First-principles data

Crystal, Space group, System, Theory, Remark, Solution energy (without zero-point energy) [eV], Solution energy (with zero-point energy from r2SCAN) [eV]
cubic Pt, "Fm-3m, cubic", "bromine interstitial (Br_i), ground-state site, Br–Pt coordination number 4, bromine uptake from HBr with H2 evolution", r2SCAN+rVV10 on rescaled r2SCAN geometries, "not checked against measurements; run without spin, though r2SCAN would give the crystal moments; the small cell strains the interstitial, raising its energy", 7.30, 7.32